{"compound": "SrAsH", "space_group": "P21/m", "method": "r2SCAN meta-GGA", "calculated energy band gap [eV]": 0.9}